Computed values

Calculations on monoclinic Ba2InTaS6 [P2_1/c] with DFT-r2SCAN yield a net magnetic moment μ of 0.00 μ_B/atom.
Calculations on the (1-10) surface of (BF3)(CF4)2(SeF4) [P1] with r2SCAN+D4 yield an E_surf of 0.07 J/m².
With r2SCAN+rVV10, we obtain for tetragonal FeTe [I-4m2] (remark: the magnetic order is undecided) a largest local moment of 3.24 μB and a μ_0M_s of 0.00 T. In the lab, FeTe (P4/nmm) shows an ordered moment of 2 μB (for Fe, approximate, slightly off-stoichiometric).
With DFT-r2SCAN, we obtain for trigonal Ca9Pd [P-3m1] an energy width ΔE of the transparent range above the lowest plasmon resonance of 0.00 eV, a width of the energy window where the principal components of Re ε differ in sign of 0.00 eV, a chroma C* of 10, a CIELAB lightness of 86, a colour coordinate a* of -4 and a CIELAB b* of 9.
Calculations on the (20-1) surface of MgCo2O4 [P2/m] (no spin) with DFT-r2SCAN yield an E_surf of 2.04 J/m².
Calculations on cubic ordered K0.75Na0.25TaO3 [Im-3m] with DFT-r2SCAN yield a V/N of 12.6 Å³ per atom.
With PBEsol, from the Fermi surface, we obtain for cubic Nb2O3F3 [I2_13] a directionally averaged Drude plasma energy of 2.89 eV.
With HSE06, on the structure from r2SCAN+U, of the electrons alone, at long wavelengths, we obtain for Na6SrCaFe4(PO4)6 [R-3] a refractive index n of 1.642 and a birefringence of 0.006.
With DFT-r2SCAN, we obtain for cubic Li2BaBiF6 [Fm-3m] a mass density of 6.42 g/cm3, an energy relative to the most stable decomposition products of 235 meV/atom, a cohesive energy of 4.29 eV atom⁻¹ and a density of states at the Fermi level of 0.11 per eV per atom.
Calculations on CaSn4Te5 [Cmmm] with r2SCAN+rVV10 yield a mass density of 5.99 g/cm3, an energy relative to the most stable decomposition products of 41 meV/atom and a cohesive energy of 3.43 eV atom⁻¹.
With DFT-PBEsol, we obtain for orthorhombic LiGe [Cmcm] a shear modulus μ of 18 GPa and a Young's modulus E of 47 GPa.
Calculations on stalderite (TlCuZn2As2S6) (temperature: 300) with Boltzmann equation in r2SCAN yield an average lattice thermal conductivity at 300 K from the Boltzmann transport equation with r2SCAN of 0.51 W m-1 K-1, a worst-direction phonon thermal conductivity k_ph at 300 K (Boltzmann transport, r2SCAN) of 0.48 W m-1 K-1, a κ_L,max/κ_L,min at 300 K (r2SCAN, BTE) of 1.21, a mean relative phonon linewidth at 300 K (r2SCAN) of 4.9 % and a proportion of the phonon thermal conductivity due to interband tunnelling at 300 K in r2SCAN of 41 %.